TASK gives C on O's site with added H near the interface of amorphous HfO2 on amorphous InGaZn4O7 (0.2 Å into the amorphous HfO2 from interface 1) (remark: one site in one model; the glass itself may hold the carrier; the passivant doesn't stay bonded at the defect; includes a wider rearrangement of the stack; an unsure charge correction; the same calculation in HSE06 missed its lab check) a transition level above valence band of amorphous InGaZn4O7 (+7/+5) of 1.28 eV.